Calculated properties

Ca2MnO2Cl2 (I4/mmm, No. 139) was studied in PBEsol+SOC, where its density of states within about 0.2 eV of the Fermi level equals 0.328 states/eV per atom, its largest spin moment on one atom equals 3.771 μB and its largest orbital moment on one atom, in size equals 0.010 μB.

SrMgCu2Zn2 (P-3m1, No. 164) was studied in r2SCAN, where its energy of formation equals -0.2 eV per atom.

Ba3STe2 (P-3m1, No. 164) was studied in PBEsol, where its lowest optical phonon at the zone centre (negative if imaginary) equals 56.26 cm⁻¹, its mean electronic relative permittivity equals 6.023 and its long-wavelength refractive index (mean over directions) equals 2.454.

Within r2SCAN+D3(BJ), Au2AsPSe8 (C2, No. 5) is found to have a theoretical band gap of 0.6 eV.